Calculated properties

| crystal | space group | case | method | remark | energy of substitution [eV] |
|---|---|---|---|---|---|
| ruthenium telluride (RuTe₂) | Pa3̄ | Bi substitutional on Te, 1-in-16 replacement | SCAN | doubtful: it includes the strain energy of another functional's geometry | 1.44 |